Computed values

chalcopyrite MgSnAs2; DFT (PBEsol); computed E_gap: 0.47 eV
Ir2Au2Ga3Si3 (space group Pm), in the Ir2Au2Ga3Al3 lattice; DFT (PBE); computed E_gap: 0.00 eV
K2GeAs2 (space group Ibam); r2SCAN meta-GGA; computed E_gap: 1.14 eV
Al3NPSb (space group P3m1); TPSS; computed E_gap: 0.00 eV
Cd4S2SeTe (space group Cm), +3% uniaxial strain along [010]; PBE+D3(BJ); computed E_gap: 0.60 eV
SrPbZr2O6 (space group Pmm2); DFT (PBE); computed E_gap: 3.33 eV
Nb4MoN5 (space group R-3m), pressure: 10 GPa; DFT (PBEsol); computed E_gap: 0.00 eV
LiInSeTe (space group I212121), -0.75% biaxial strain in the (001) plane; GLLB-SC; computed E_gap: 2.52 eV